r²SCAN+rVV10 predicts that a surface O atom (bonded to H and Si, and to Ga of the adsorbate; donating an H bond to O; level with the adsorbate-free surface's top heavy atom) beside intact adsorbed Ga2Cl6 on α-cristobalite SiO2 (101) with silanol number α_OH = 4.9 nm⁻² (single silanols) (at a coverage of 0.61/nm²) (remark: partly dissociated, with a bond stretched by over 18%) has a bond length O-H of 0.98 Å, a bond length O-Si of 1.70 Å, a bond length O-Ga (to the adsorbate) of 1.98 Å and a hydrogen-bond length from H to its acceptor (donated to O) of 2.15 Å.
r²SCAN+rVV10 predicts that a surface O atom (bonded to H and 2 Hf; accepting an H bond from O, donating an H bond to O; 0.4 Å below the adsorbate-free surface's top heavy atom) beside reacted hexafluoroacetylacetone (enol) (split into C5HF6O2 (on Hf) and H (on O)) on amine-functionalized monoclinic HfO2(001) bearing 3.8 bridging NH2 and 3.8 bridging OH groups per square nanometer (at a coverage of 0.95/nm²) (remark: the surface is metastable, as it has a lower form; other products may be lower) has a bond length O-H of 1.01 Å, a shortest bond length O-Hf of 2.11 Å, a longest bond length O-Hf of 2.12 Å, a hydrogen-bond length from H to its acceptor (accepted from O) of 1.62 Å and a hydrogen-bond length from H to its acceptor (donated to O) of 1.54 Å.